Within PBEsol, Ti₄Ga₃Al (Pmm2) (at the lattice parameters of Zr₄Ga₃Al) is found to have an electronic DOS in a window of about ±0.2 eV centered on the Fermi energy of 0.953 states/eV per atom, a G_VRH of 35.12 GPa, a modulus of elasticity (Hill average) of 85.56 GPa, a ν (Hill average) of 0.218, a polycrystalline P-wave velocity of 4.563 km s⁻¹ and an aggregate shear-wave velocity VS of 2.740 km s⁻¹.

Hf2Au4Cd3 (P-3m1) was studied in HSEsol, where its electronic DOS in a window of about ±0.2 eV centered on the Fermi energy equals 0.323 states/eV per atom.

Co (Pm-3n) was studied in OFR2, where its electronic DOS in a window of about ±0.2 eV centered on the Fermi energy equals 1.177 states/eV per atom, its spin polarization near EF equals -78.18 % and its maximum site-projected spin moment equals 1.744 μB. In the lab, Co (phase not stated) shows an ordered moment of 1.71 μB (for Co, spin moment, 3d plus 4s, neutron diffraction).

Within LDA, 6R-TaSe₂ ((0001) in-plane biaxial strain of -0.5%) is found to have an electronic DOS in a window of about ±0.2 eV centered on the Fermi energy of 0.637 states/eV per atom.

Within OFR2, LaZrAgN (Cmcm) is found to have an electronic DOS in a window of about ±0.2 eV centered on the Fermi energy of 0.603 states/eV per atom.

Within vdW-DF-cx, FePtAl (P6₃/mmc) is found to have an electronic DOS in a window of about ±0.2 eV centered on the Fermi energy of 0.935 states/eV per atom, a spin polarization near EF of -60.76 % and a maximum site-projected spin moment of 2.647 μB.

Within LDA, CoAg (R3̄m) (at 2 GPa) is found to have an electronic DOS in a window of about ±0.2 eV centered on the Fermi energy of 1.218 states/eV per atom, a ⟨vF⟩ of 3.063 10⁵ m/s, a spin polarization near EF of -74.87 %, a maximum site-projected spin moment of 1.692 μB, an E_MCA (positive: easy axis, negative: easy plane) of -0.105 meV per atom and a MAE per unit volume (positive for easy-axis anisotropy) of -1.243 MJ/m³.

SnGa₂GeP₄ (Fmm2) (at the lattice parameters of SnIn₂GeP₄) was studied in LDA, where its electronic DOS in a window of about ±0.2 eV centered on the Fermi energy equals 0.299 states/eV per atom.

Within LDA, MAX-phase Ti₂GaC (uniaxial strain ∥ [0001]: +2.4%, transverse dimensions constant) is found to have an electronic DOS in a window of about ±0.2 eV centered on the Fermi energy of 0.354 states/eV per atom.

Within SCAN, TaTi2 (Fd-3m) is found to have an electronic DOS in a window of about ±0.2 eV centered on the Fermi energy of 1.518 states/eV per atom, a spin polarization near EF of 0.33 % and a maximum site-projected spin moment of 0.713 μB.

Within MS-B86bl, Pd₂Si (P6̄2m) is found to have an electronic DOS in a window of about ±0.2 eV centered on the Fermi energy of 0.193 states/eV per atom.

Within LAK, CS2 (P63/mmc) is found to have an electronic DOS in a window of about ±0.2 eV centered on the Fermi energy of 0.539 states/eV per atom.

CVMo (P3m1) was studied in WC, where its electronic DOS in a window of about ±0.2 eV centered on the Fermi energy equals 0.551 states/eV per atom.

Fe₂Pt (P3̄m1) (at 10 GPa) was studied in optB86b-vdW, where its electronic DOS in a window of about ±0.2 eV centered on the Fermi energy equals 1.200 states/eV per atom, its spin polarization near EF equals -74.34 % and its maximum site-projected spin moment equals 2.725 μB.

LaIrPd (Imma) ((001) in-plane biaxial strain of +3%) was studied in rMS-RPBEl, where its electronic DOS in a window of about ±0.2 eV centered on the Fermi energy equals 0.638 states/eV per atom.

Within r2SCAN, Ag₉Zn (Pmmm) (remark: doubtful: the k-mesh, or the interpolation on it, may be too coarse) is found to have an electronic DOS in a window of about ±0.2 eV centered on the Fermi energy of 0.268 states/eV per atom.

HfZr2STe5 (Cm) (-0.5% biaxial strain in the (001) plane) was studied in r2SCAN+rVV10, where its electronic DOS in a window of about ±0.2 eV centered on the Fermi energy equals 0.179 states/eV per atom.

Within PBEsol, La₂Ni₄AlSi₃ (P4̄m2) is found to have an electronic DOS in a window of about ±0.2 eV centered on the Fermi energy of 0.737 states/eV per atom.

Within HSE06, Fe₆BSi₂ (P6̄2m) is found to have an electronic DOS in a window of about ±0.2 eV centered on the Fermi energy of 0.291 states/eV per atom, a spin polarization near EF of -37.95 % and a maximum site-projected spin moment of 2.735 μB.

Within TM, Mo₂CrRuN₄ (P3̄m1) is found to have an electronic DOS in a window of about ±0.2 eV centered on the Fermi energy of 0.736 states/eV per atom.

Cu₂Au₆In (Immm) was studied in r2SCAN, where its electronic DOS in a window of about ±0.2 eV centered on the Fermi energy equals 0.285 states/eV per atom.

Within r2SCAN, Sc₂InSe (R3m) is found to have an electronic DOS in a window of about ±0.2 eV centered on the Fermi energy of 0.617 states/eV per atom and a ⟨vF⟩ of 3.505 10⁵ m/s.

RuCo₂CuAl₄ (I4/mmm) was studied in WC, where its electronic DOS in a window of about ±0.2 eV centered on the Fermi energy equals 0.373 states/eV per atom.

Zr4N3O (Cmmm) was studied in LDA, where its electronic DOS in a window of about ±0.2 eV centered on the Fermi energy equals 0.355 states/eV per atom.

Within BLYP, V₂NbGa₂ (P4/mbm) is found to have an electronic DOS in a window of about ±0.2 eV centered on the Fermi energy of 0.543 states/eV per atom.

Ti₃Cu₂In₃ (P6̄2m) ((0001) in-plane biaxial strain of +0.8%) was studied in TM, where its electronic DOS in a window of about ±0.2 eV centered on the Fermi energy equals 0.744 states/eV per atom, its spin polarization near EF equals -34.12 % and its maximum site-projected spin moment equals 0.160 μB.

HfZr2NiSi4 (Pm) was studied in PBEsol, where its electronic DOS in a window of about ±0.2 eV centered on the Fermi energy equals 0.508 states/eV per atom.

Within r2SCAN, LaPd₄Zn (P6̄m2) is found to have an electronic DOS in a window of about ±0.2 eV centered on the Fermi energy of 0.383 states/eV per atom and an energy relative to the Cmmm phase of 74.73 meV per atom.

Within PBEsol, NpAu2Ge2 (I4/mmm) (+0.75% uniaxial strain along [100]) (remark: not the ground state; doubtful) is found to have an electronic DOS in a window of about ±0.2 eV centered on the Fermi energy of 1.767 states/eV per atom.

Within r2SCAN, HfZr₂Rh₃ (Immm) ((001) in-plane biaxial strain of -1.5%) is found to have an electronic DOS in a window of about ±0.2 eV centered on the Fermi energy of 0.364 states/eV per atom, an energy relative to the unstrained structure of 7.858 meV per atom and an average in-plane normal stress (+ tensile, − compressive) of -4.779 GPa.

Within rSCAN, Hf₄InGa (Cmmm) (-1.2% axial strain in the [010] direction) is found to have an electronic DOS in a window of about ±0.2 eV centered on the Fermi energy of 0.375 states/eV per atom.

BaSrCo₂O₆ (P4/mmm) (initial space group P4/mmm) was studied in PBEsol, where its electronic DOS in a window of about ±0.2 eV centered on the Fermi energy equals 0.697 states/eV per atom, its spin polarization near EF equals -75.28 % and its maximum site-projected spin moment equals 1.882 μB.